First-principles data

| formula | case | method | remark | result |
|---|---|---|---|---|
| GaP:Ge (F-43m, N_Ge = 7.7×10²⁰ cm⁻³, 3.12% of Ga sites) | periodic array of neutral dopants, at the undoped r2SCAN lattice, no spin-orbit coupling | LAK on r2SCAN geometries | not checked against measurements; its carriers are neither clearly free nor bound | calculated center of gravity of the majority-spin in-gap impurity band relative to the valence-band maximum 2.20 eV; calculated energy of the in-gap impurity band bottom in the majority-spin channel with respect to the valence band edge 1.83 eV; calculated upper limit of the majority-spin band of impurity gap states above the valence-band maximum (VBM) 2.34 eV; electron filling of the in-gap majority-spin dopant band 71 %; Ge character of the majority-spin in-gap impurity band 25 %; in-gap IB weight on the NN atoms of Ge (majority spin, ↑) 36 % |
| InGaZnO4 (R3m) with Pb on 6.25% of the In sites (7.7×10²⁰ cm⁻³) | crystal with Ga and Zn in separate layers, periodic array of neutral dopants, at the undoped r2SCAN lattice, no spin-orbit coupling | TASK on r2SCAN geometries | not checked against measurements | calculated center of gravity of the majority-spin in-gap impurity band relative to the valence-band maximum 1.54 eV; calculated energy of the in-gap impurity band bottom in the majority-spin channel with respect to the valence band edge 1.41 eV; calculated upper limit of the majority-spin band of impurity gap states above the valence-band maximum (VBM) 1.56 eV; electron filling of the in-gap majority-spin dopant band 100 %; Pb character of the majority-spin in-gap impurity band 36 %; in-gap IB weight on the NN atoms of Pb (majority spin, ↑) 53 % |
| Zn2SnO4 (P4122) with Ti on 12.5% of the Zn sites (3.1×10²¹ cm⁻³) | periodic array of neutral dopants, site beside 6 O, at the undoped r2SCAN lattice, no spin-orbit coupling | HSE06 on r2SCAN geometries | not checked against measurements; the valence band edge is ill-defined | calculated center of gravity of the majority-spin in-gap impurity band relative to the valence-band maximum 2.41 eV; calculated energy of the in-gap impurity band bottom in the majority-spin channel with respect to the valence band edge 2.25 eV; calculated upper limit of the majority-spin band of impurity gap states above the valence-band maximum (VBM) 2.51 eV; electron filling of the in-gap majority-spin dopant band 100 %; Ti character of the majority-spin in-gap impurity band 86 %; in-gap IB weight on the NN atoms of Ti (majority spin, ↑) 7 % |
| tin-doped P6₃mc GaN with 1.39% substitution on the nitrogen sublattice (6.1×10²⁰ dopant atoms/cm³) | periodic array of neutral dopants, at the undoped r2SCAN lattice, no spin-orbit coupling | r²SCAN | not checked against measurements | calculated center of gravity of the majority-spin in-gap impurity band relative to the valence-band maximum 1.19 eV; calculated energy of the in-gap impurity band bottom in the majority-spin channel with respect to the valence band edge 1.10 eV; calculated upper limit of the majority-spin band of impurity gap states above the valence-band maximum (VBM) 1.25 eV; electron filling of the in-gap majority-spin dopant band 100 %; Sn character of the majority-spin in-gap impurity band 33 %; in-gap IB weight on the NN atoms of Sn (majority spin, ↑) 22 % |
| heavily silicon-doped AlSb (F-43m, 1.1×10²¹ dopant atoms/cm³ on 6.25% of the aluminum sites) | periodic array of neutral dopants, at the undoped r2SCAN+rVV10 lattice, no spin-orbit coupling | HSE06 on r2SCAN geometries | not checked against measurements; its carriers are neither clearly free nor bound | calculated center of gravity of the majority-spin in-gap impurity band relative to the valence-band maximum 1.57 eV; calculated energy of the in-gap impurity band bottom in the majority-spin channel with respect to the valence band edge 1.14 eV; calculated upper limit of the majority-spin band of impurity gap states above the valence-band maximum (VBM) 1.72 eV; electron filling of the in-gap majority-spin dopant band 64 %; Si character of the majority-spin in-gap impurity band 16 %; in-gap IB weight on the NN atoms of Si (majority spin, ↑) 38 % |